{"compound": "tetragonal (P42/nmc) HfO2:Sm with Sm at a cation-site fraction of 18.8% and compensating V_O at an O-site fraction of 4.69%", "system": "stress-free, Hf26Sm6O61 SQS supercell, one configuration", "method": "r2SCAN+rVV10", "remark": "this method missed its lab check; the tetragonal cell is distorted, and is tetragonal only on average; the cell is held, and may deform if free; nearer to cubic than to tetragonal", "mean strain-clamped static permittivity, electronic plus ionic": 36.9, "lowest principal static dielectric constant at constant strain": 25.0, "second-largest principal static permittivity at constant strain": 32.6, "largest principal static dielectric constant at fixed strain": 53.1}
{"compound": "calcium-doped Hf0.5Zr0.5O2 in the polar Pca2_1 phase, Ca on 3.12% of cation sites with compensating V_O on 1.56% of O sites", "system": "(111) layer biaxially strained by -1%, one Zr16Hf15CaO63 quasirandom cell, no configurational averaging", "method": "r2SCAN+rVV10", "remark": "not checked against measurements", "mean strain-clamped static permittivity, electronic plus ionic": 22.5, "static dielectric constant perpendicular to the film plane at constant strain": 23.4, "⟨ε∞⟩": 4.84, "ε11^S (static, a = long axis)": 19.5, "ε22(0), electronic plus ionic, at fixed strain": 23.5, "εc at fixed strain (static, polar axis)": 24.4}
{"compound": "monoclinic (P21/c) HfO2 with Al on 6.25% of the cation sites, Y on 6.25% of the cation sites and compensating vacancies on 3.12% of the O sites", "system": "stress-free, one quasi-random Hf28Al2Y2O62 cell", "method": "LDA", "mean strain-clamped static permittivity, electronic plus ionic": 17.0, "lowest principal static dielectric constant at constant strain": 14.7, "second-largest principal static permittivity at constant strain": 17.8, "largest principal static dielectric constant at fixed strain": 18.5}
{"compound": "rutile TiO2 with 1 Ti replaced by Ga and 1 by P in a supercell of 8 formula units", "system": "lowest-energy configuration found, relaxed to zero stress, space group P1, ideal rutile axes with a ≤ b, single domain at 0 K and constant strain", "method": "LDA", "remark": "the same calculation in r2SCAN+rVV10 missed its lab check; functionals give different space groups; the cell is polar, so this may be a frozen ferroelectric's response; undoped rutile TiO2 comes out much too soft", "Tr(ε_static)/3": 77.0, "static dielectric constant ε0 in the a direction": 78.8, "b-axis static dielectric constant": 81.7, "static k value in the c direction": 70.4}
{"compound": "perovskite-type SrTiO3 in which carbon replaces 1 of the titanium atoms in 8 formula units", "system": "stress-free, space group P1, pseudocubic axes a ≤ b ≤ c, single domain at 0 K and fixed strain", "method": "r2SCAN+rVV10 with PBEsol's Born charges and ε∞", "remark": "this method missed its lab check; the cell is polar, so this may be a frozen ferroelectric's response; omits the quantum motion that keeps real SrTiO3 non-polar", "Tr(ε_static)/3": 102, "static dielectric constant ε0 in the a direction": 90.6, "b-axis static dielectric constant": 114, "static k value in the c direction": 101}
{"compound": "anatase TiO2 with 1 La for Ti and 1 Sb for Ti in 8 formula units", "system": "lowest arrangement found, stress-free, space group P1, the ideal anatase cell's axes a ≤ b, single domain at 0 K and fixed strain", "method": "r2SCAN+rVV10 with PBEsol's Born charges and ε∞", "remark": "this method missed its lab check; a very soft mode makes the permittivity uncertain along one axis; the cell is polar, so this may be a frozen ferroelectric's response", "Tr(ε_static)/3": 44.1, "static dielectric constant ε0 in the a direction": 25.6, "b-axis static dielectric constant": 85.3, "static k value in the c direction": 21.3}
{"compound": "polar orthorhombic (Pca21) Hf0.5Zr0.5O2 with Al on 6.25% of the cation sites and compensating vacancies on 1.56% of the O sites", "system": "(001) film at +1% biaxial strain, one quasi-random Hf15Zr15Al2O63 cell", "method": "PBEsol", "remark": "not checked against measurements", "mean strain-clamped static permittivity, electronic plus ionic": 27.1, "static dielectric constant perpendicular to the film plane at constant strain": 30.3, "⟨ε∞⟩": 5.20, "ε11^S (static, a = long axis)": 21.8, "ε22(0), electronic plus ionic, at fixed strain": 29.3, "εc at fixed strain (static, polar axis)": 30.3}
{"compound": "monoclinic P21/c ZrO2 with 3.12% cation-site Mg doping and 1.56% of O sites vacant for charge compensation", "system": "on a (001) polar-phase template at -3% epitaxial strain, in its own energetically favored orientation, one Zr31MgO63 quasirandom configuration", "method": "LDA", "remark": "not checked against measurements", "mean strain-clamped static permittivity, electronic plus ionic": 17.9, "strain-clamped static relative permittivity normal to the film, longest cell axis out of plane and unique twofold axis in plane": 15.5, "⟨ε∞⟩": 5.26, "lowest principal static dielectric constant at constant strain": 15.4, "second-largest principal static permittivity at constant strain": 18.7, "largest principal static dielectric constant at fixed strain": 19.7}
{"compound": "tetragonal Hf0.5Zr0.5O2 in P42/nmc with non-compensating O vacancies at 3.12% of the O sites", "system": "on a (111) polar-phase template at +2% epitaxial strain, in its own energetically favored orientation, one Hf16Zr16O62 quasirandom configuration", "method": "r2SCAN", "remark": "the same calculation in r2SCAN+rVV10 missed its lab check; the tetragonal cell is distorted, and is tetragonal only on average", "mean strain-clamped static permittivity, electronic plus ionic": 33.1, "clamped out-of-plane static dielectric constant, with the fourfold axis tilted about 55° from the normal": 31.8, "lowest principal static dielectric constant at constant strain": 19.0, "second-largest principal static permittivity at constant strain": 38.6, "largest principal static dielectric constant at fixed strain": 41.8}
{"compound": "monoclinic P21/c Hf0.5Zr0.5O2 with 6.25% cation-site Dy doping and 1.56% of O sites vacant for charge compensation", "system": "stress-free, Hf15Zr15Dy2O63 SQS supercell, one configuration", "method": "r2SCAN+rVV10", "mean strain-clamped static permittivity, electronic plus ionic": 18.1, "lowest principal static dielectric constant at constant strain": 15.3, "second-largest principal static permittivity at constant strain": 18.8, "largest principal static dielectric constant at fixed strain": 20.3}
{"compound": "Hf0.5Zr0.5O2 (Pca2₁) doped with Ce at 12.5% of the cation sublattice", "system": "(001) layer biaxially strained by +2%, one Hf14Zr14Ce4O64 quasirandom cell, no configurational averaging", "method": "PBEsol", "remark": "not checked against measurements", "mean strain-clamped static permittivity, electronic plus ionic": 29.9, "static dielectric constant perpendicular to the film plane at constant strain": 31.0, "⟨ε∞⟩": 5.67, "ε11^S (static, a = long axis)": 25.0, "ε22(0), electronic plus ionic, at fixed strain": 33.6, "εc at fixed strain (static, polar axis)": 31.0}
{"compound": "manganese-doped Hf0.5Zr0.5O2 in the polar Pca2_1 phase, Mn on 3.12% of cation sites with compensating V_O on 1.56% of O sites", "system": "stress-free, Zr16Hf15MnO63 SQS supercell, one configuration", "method": "LDA", "mean strain-clamped static permittivity, electronic plus ionic": 22.9, "ε11^S (static, a = long axis)": 20.1, "ε22(0), electronic plus ionic, at fixed strain": 24.6, "εc at fixed strain (static, polar axis)": 24.1}
{"compound": "RP-structured Ca3Ti2O7", "system": "(001) film at +2% biaxial strain, space group Cmc21, the ideal Ruddlesden-Popper cell's axes a ≤ b, single domain at 0 K and fixed strain", "method": "LDA", "remark": "the same calculation in r2SCAN+rVV10 missed its lab check; the cell is polar, so this may be a frozen ferroelectric's response", "Tr(ε_static)/3": 50.5, "out-of-plane static dielectric constant": 22.0, "static dielectric constant ε0 in the a direction": 64.7, "b-axis static dielectric constant": 64.7, "static k value in the c direction": 22.0}
{"compound": "Pca2_1 ZrO2:Nb with 12.5% Nb and 3.12% charge-compensating vacancies, both on the cation sublattice", "system": "stress-free, Zr27Nb4O64 SQS supercell, one configuration", "method": "PBEsol", "mean strain-clamped static permittivity, electronic plus ionic": 28.9, "ε11^S (static, a = long axis)": 24.5, "ε22(0), electronic plus ionic, at fixed strain": 29.8, "εc at fixed strain (static, polar axis)": 32.5}
{"compound": "perovskite-type SrTiO3 in which barium replaces 3 of the strontium atoms in 4 formula units", "system": "lowest arrangement found, (110) film at 0% biaxial strain, space group Pm, pseudocubic axes a ≤ b, single domain at 0 K and fixed strain", "method": "r2SCAN+rVV10 with PBEsol's Born charges and ε∞", "remark": "this method missed its lab check; for one orientation of the dopants; the cell is polar, so this may be a frozen ferroelectric's response; omits the quantum motion that keeps real SrTiO3 non-polar", "Tr(ε_static)/3": 67.0, "out-of-plane static dielectric constant": 51.8, "static dielectric constant ε0 in the a direction": 66.7, "b-axis static dielectric constant": 66.7, "static k value in the c direction": 67.6}
{"compound": "P21/c-phase HfO2 with 75% Zr on cation sites, the dopants filling adjacent cation planes in turn, with the plane normal along the polar phase's b axis", "system": "relaxed lattice, Zr24Hf8O64 simulation cell", "method": "PBEsol", "mean strain-clamped static permittivity, electronic plus ionic": 20.0, "lowest principal static dielectric constant at constant strain": 16.4, "second-largest principal static permittivity at constant strain": 20.8, "largest principal static dielectric constant at fixed strain": 22.9}